First-principles data

formula; space group; case; method; remark; result; measured
Ge3Hf3N8; C2; -; PBE; -; hole mass (harmonic mean over directions) 0.895 m_e; -
HfTi2Si3; Cmmm; at 8 GPa; PET-OMat-S (machine-learned potential); -; volume 14.8 Å³ per atom; -
Zr6CN5; P2/m; +3.6% uniaxial strain along [100]; r2SCAN; -; "longest distance from N to its first shell of neighbours 2.387 Å; mean transverse strain -0.842 %"; -
indium oxide; P-3m1; -; PBEsol; -; lowest optical phonon at the zone centre (negative if imaginary) 101.1 cm⁻¹; -
HfTiO4; P2/c; -; HSE06; -; calculated band gap 4.78 eV; HfTiO4 (orthorhombic, Pbcn): optical gap 3.42 eV (nanostructure, nanocrystalline sputtered film, allowed indirect transition, optical transmission)
LaY3Ni4Si4; P4mm; -; PBE; -; "lattice constant a 4.081 Å; lattice constant c 13.25 Å"; -
NbSSe; -; 2D sheet, +1.5% biaxial strain in its plane; PBEsol; doubtful; work function 5.75 eV; -
W3Mo4; R3m; -; PBEsol; -; volume 15.5 Å³ per atom; -